Calculations on RbCuH2F8 [C2/m, monoclinic] with r2SCAN meta-GGA yield an average Bader charge of Rb of 0.94 e, an average Bader charge of Cu of 1.92 e, an average Bader charge of H of 0.75 e and an average Bader charge of F of -0.55 e.
Calculations on ZrNi4Ga [F-43m, cubic] with r2SCAN meta-GGA yield an average Bader charge of Zr of 1.63 e, an average Bader charge of Ni of -0.44 e and an average Bader charge of Ga of 0.12 e.
Calculations on CsHg3Br7 [C2/m, monoclinic] with r²SCAN+rVV10 yield an average Bader charge of Cs of 0.85 e, an average Bader charge of Hg of 0.72 e and an average Bader charge of Br of -0.43 e.
With r2SCAN meta-GGA, we obtain for CrZn2Al8 [C2/m, monoclinic] an average Bader charge of Cr of -0.14 e, an average Bader charge of Zn of -0.57 e and an average Bader charge of Al of 0.16 e.
With r2SCAN meta-GGA, we obtain for Sr2MgCu4Sn3 [P-4m2, tetragonal] an average Bader charge of Sr of 1.37 e, an average Bader charge of Mg of 1.42 e, an average Bader charge of Cu of -0.66 e and an average Bader charge of Sn of -0.52 e.
With r2SCAN meta-GGA, we obtain for SrFeAl3 [Pm-3m] an average Bader charge of Sr of 1.22 e, an average Bader charge of Fe of -4.25 e and an average Bader charge of Al of 1.01 e.
With r2SCAN meta-GGA, we obtain for InHfF5 [P21/c] an average Bader charge of In of 0.94 e, an average Bader charge of Hf of 2.94 e and an average Bader charge of F of -0.78 e.
Calculations on Ca2RhO4 [Cmmm, orthorhombic] with r2SCAN meta-GGA yield an average Bader charge of Ca of 1.57 e, an average Bader charge of Rh of 1.50 e and an average Bader charge of O of -1.16 e.
With r²SCAN+rVV10, we obtain for Ba2SiAs3 [Cmce, orthorhombic] an average Bader charge of Ba of 1.35 e, an average Bader charge of Si of 1.03 e and an average Bader charge of As of -1.24 e.
With r²SCAN+rVV10, we obtain for C16H13CuIN2P [P-1] an average Bader charge of N of -1.31 e, an average Bader charge of H of 0.08 e, an average Bader charge of Cu of 0.53 e, an average Bader charge of C of 0.00 e, an average Bader charge of P of 1.77 e and an average Bader charge of I of -0.60 e.
Calculations on C4H14Li2O12P4 [C2/c, monoclinic] with r²SCAN+rVV10 yield an average Bader charge of Li of 0.90 e, an average Bader charge of H of 0.32 e, an average Bader charge of C of -0.69 e, an average Bader charge of P of 3.67 e and an average Bader charge of O of -1.52 e.
With r²SCAN+U+rVV10, we obtain for Tl2InVCl6 [P-1, triclinic] an average Bader charge of Tl of 0.77 e, an average Bader charge of In of 0.84 e, an average Bader charge of V of 1.77 e and an average Bader charge of Cl of -0.69 e.